Calculated properties

A (110) film of MnFe2PdNi2 (about 7 Å thick, with Pt for the outermost Mn) was studied in mBEEF, where its density of states N(E) averaged over approximately EF ± 0.2 eV equals 0.710 states/eV per atom, its degree of spin polarisation around EF equals -57.02 % and its maximum site-projected spin moment equals 3.946 μB.

Within r2SCAN+D3(BJ), the (110) monoclinic Al3Pd7 surface in C2/m, no. 12 (3.9 Å thin film) (remark: doubtful) is found to have a density of states N(E) averaged over approximately EF ± 0.2 eV of 0.360 states/eV per atom.

Within r2SCAN+SOC, the (10-11) rhombohedral RhIr4 surface in R-3m, no. 166 (7.0 Å thin film) is found to have a density of states N(E) averaged over approximately EF ± 0.2 eV of 1.238 states/eV per atom.

Within PBEsol, the (10-10) surface of Zr3Ti3Ge2Si in P-62m (6.1 Å film) is found to have a density of states N(E) averaged over approximately EF ± 0.2 eV of 1.334 states/eV per atom.

Within PBEsol, a (001) surface slab of AlCuV (~8 Å thick, outermost Cu replaced by Ag) is found to have a density of states N(E) averaged over approximately EF ± 0.2 eV of 0.667 states/eV per atom.

Within r2SCAN+SOC, the (001) orthorhombic Au5Pd4 surface in Immm, no. 71 (11.9 Å thin film) is found to have a density of states N(E) averaged over approximately EF ± 0.2 eV of 0.617 states/eV per atom.

Within HISS, the (110) tetragonal Cu2AgPt surface in P4/mmm, no. 123 (5.9 Å thin film) (remark: doubtful) is found to have a density of states N(E) averaged over approximately EF ± 0.2 eV of 0.253 states/eV per atom.

Within r2SCAN+rVV10, the (110) tetragonal ZnNi2Mo surface in P4/mmm, no. 123 (5.6 Å thin film) (remark: doubtful) is found to have a density of states N(E) averaged over approximately EF ± 0.2 eV of 0.817 states/eV per atom.

Within vdW-DF-cx, tetragonal Cu2Pd in I4/mmm, no. 139 is found to have a density of states N(E) averaged over approximately EF ± 0.2 eV of 0.275 states/eV per atom and a mean Fermi speed of 8.600 10⁵ m/s.

The (100) surface of Ca3Ag2Zn in Cmmm (10.2 Å film) was studied in rev-vdW-DF2 (remark: doubtful), where its density of states N(E) averaged over approximately EF ± 0.2 eV equals 0.818 states/eV per atom.

tetragonal WTa2B2 in P4/mbm, no. 127 was studied in AM05, where its density of states N(E) averaged over approximately EF ± 0.2 eV equals 0.225 states/eV per atom.

Within MVS, tetragonal NiMg5 in P4/mmm, no. 123 is found to have a density of states N(E) averaged over approximately EF ± 0.2 eV of 0.349 states/eV per atom.

The (100) surface of Pt2AgGa2 in P4/mbm (3.7 Å film) was studied in optB88-vdW, where its density of states N(E) averaged over approximately EF ± 0.2 eV equals 0.483 states/eV per atom.

the (10-10) hexagonal Bi2In6Co surface in P-62m, no. 189 (20.7 Å thin film) was studied in r2SCAN+rVV10 (remark: doubtful), where its density of states N(E) averaged over approximately EF ± 0.2 eV equals 0.502 states/eV per atom.

Within MS-PBEl, cubic CoMn2V in Fm-3m, no. 225 (remark: doubtful) is found to have a density of states N(E) averaged over approximately EF ± 0.2 eV of 0.525 states/eV per atom, a mean Fermi speed of 2.400 10⁵ m/s, a degree of spin polarisation around EF of 33.32 % and a maximum site-projected spin moment of 2.892 μB.

Within HSE06, tetragonal W5Ta4 in I4/mmm, no. 139 is found to have a density of states N(E) averaged over approximately EF ± 0.2 eV of 0.544 states/eV per atom.

An isolated sheet of monoclinic MoNbS3Se in Pm, no. 6 (4 ML) was studied in HSE03, where its density of states N(E) averaged over approximately EF ± 0.2 eV equals 0.403 states/eV per atom.

Within SG4, the (100) surface of AgCu3 in P4/nmm (5.5 Å film) is found to have a density of states N(E) averaged over approximately EF ± 0.2 eV of 0.335 states/eV per atom.

The (100) surface of CoPtNi2 in I-4m2 (3.6 Å film) was studied in r2SCAN (remark: doubtful), where its density of states N(E) averaged over approximately EF ± 0.2 eV equals 1.052 states/eV per atom.

TaNb4Se2S2 in C2/m was studied in r2SCAN, where its density of states N(E) averaged over approximately EF ± 0.2 eV equals 0.474 states/eV per atom.

Within r2SCAN, the (101) tetragonal NiPdLa4 surface in P4/mcc, no. 124 (9.5 Å thin film) is found to have a density of states N(E) averaged over approximately EF ± 0.2 eV of 1.155 states/eV per atom.

monoclinic Ta2PtS2Se4 in C2/m, no. 12 was studied in LDA, where its density of states N(E) averaged over approximately EF ± 0.2 eV equals 0.170 states/eV per atom.

cubic CoMnVSi in F-43m, no. 216 was studied in optPBE-vdW, where its density of states N(E) averaged over approximately EF ± 0.2 eV equals 0.855 states/eV per atom, its mean Fermi speed equals 1.827 10⁵ m/s, its degree of spin polarisation around EF equals 80.05 % and its maximum site-projected spin moment equals 0.624 μB.

The (100) surface of Cu2InFeSe4 in I-42m (5.6 Å film) was studied in r2SCAN, where its density of states N(E) averaged over approximately EF ± 0.2 eV equals 0.449 states/eV per atom, its degree of spin polarisation around EF equals 95.86 % and its maximum site-projected spin moment equals 3.281 μB.

tetragonal GaPdLa2 in P4/mmm, no. 123 was studied in TASK (remark: doubtful), where its density of states N(E) averaged over approximately EF ± 0.2 eV equals 0.493 states/eV per atom.

Within r2SCAN+SOC, the (110) tetragonal PdRhSc2 surface in P4/mmm, no. 123 (6.8 Å thin film) (remark: doubtful) is found to have a density of states N(E) averaged over approximately EF ± 0.2 eV of 0.541 states/eV per atom.

Within MGGAC, the (001) tetragonal Ir2Zr surface in I41/amd, no. 141 (18.5 Å thin film) is found to have a density of states N(E) averaged over approximately EF ± 0.2 eV of 0.658 states/eV per atom.

Within PBEsol, the (10-10) surface of Hf3IrAu2Al3 in P-62m (11.6 Å film) is found to have a density of states N(E) averaged over approximately EF ± 0.2 eV of 0.524 states/eV per atom.

the (110) tetragonal ZnRhRuTi surface in P4mm, no. 99 (6.5 Å thin film) was studied in r2SCAN, where its density of states N(E) averaged over approximately EF ± 0.2 eV equals 0.677 states/eV per atom.

Within HSE06, the (010) monoclinic Co2La2Mg surface in C2/m, no. 12 (11.4 Å thin film) is found to have a density of states N(E) averaged over approximately EF ± 0.2 eV of 0.524 states/eV per atom.

Within PBEsol, monoclinic NbRb2Br2I4 in C2/m, no. 12 (remark: doubtful: a missing or small moment may come from starting with too little spin, or none) is found to have a density of states N(E) averaged over approximately EF ± 0.2 eV of 0.987 states/eV per atom.

the (100) tetragonal EuC2 surface in I4/mmm, no. 139 (7.6 Å thin film) was studied in PBEsol, where its density of states N(E) averaged over approximately EF ± 0.2 eV equals 2.546 states/eV per atom, its degree of spin polarisation around EF equals 95.53 % and its maximum site-projected spin moment equals 6.616 μB.